First-principles data

r2SCAN predicts that WMo5Al2 [P-4m2] has a N(E) within ~0.4 eV of EF of 0.418 states/eV per atom.